Computed values

Calculations on a Zn atom (bonded to 4 O at 1.91 to 2.32 Å) in low-density a-InGaZnO<sub>4</sub> (ρ = 4.75 g/cm³) (quenched sample no. 3, free of defects) with r2SCAN with semicore states (remark: such values missed their lab check; a learned potential made the glass) yield a C_Q (e²qQ/h) of ⁶⁷Zn of 35.9 MHz.
With transition-state theory on r2SCAN+rVV10, we obtain for bis(ethylcyclopentadienyl)ruthenium adsorbed on a full inhibitor layer of 2,2,6,6-tetramethyl-3,5-heptanedione (enol) (bound by Hthd + OH* → C11H19O2* + H2O; 1.4 per nm²) on a-SiO<sub>2</sub> (4.1 OH/nm²) (cell footprint 1.45 nm²) (remark: not checked against measurements; one patch of a glass that a learned potential made; the reference layer relaxed to a lower form; the slab has a lower form; with estimated vibrations) a molecular desorption activation energy from the local Arrhenius slope at 250 °C of 0.74 eV, a log10 of the prefactor of molecular desorption in s⁻¹ at 250 °C of 18.2, a log10 k<sub>des</sub> (k<sub>des</sub> in s⁻¹) for desorption of the intact molecule at 150 °C of 9.4, a log10 k<sub>des</sub> (k<sub>des</sub> in s⁻¹) for desorption of the intact molecule at 250 °C of 11.1 and a log10 k<sub>des</sub> (k<sub>des</sub> in s⁻¹) for desorption of the intact molecule at 350 °C of 12.2.